{"formula": "amorphous In-Ga oxide (In:Ga = 3:1)", "case": "54 In atoms, defect-free, quenched sample 5", "xc": "DFT (r2SCAN)", "remark": "not checked against measurements; a learned potential made the glass", "standard deviation of per-atom In 1s binding-energy shifts in the initial-state approximation [eV]": 0.26, "lowest initial-state In 1s BE shift relative to the site average [eV]": -0.70, "maximum ΔE_B(In 1s) (initial-state, relative to the atoms' mean) [eV]": 0.55}